Simulation summary

## CH3CCHNCH3 on the θ-CuAl2(101) surface terminated by Al and Cu
rev-vdW-DF2 results
remark: the surface itself rearranges
shortest C-Cu distance (adsorbate C, surface Cu): 2.03 Å
shortest C-Al distance (adsorbate C, surface Al): 2.10 Å
shortest N-Al distance (adsorbate N, surface Al): 1.89 Å
maximum C-C bond length within the adsorbate: 1.53 Å
maximum C-N bond length within the adsorbate: 1.47 Å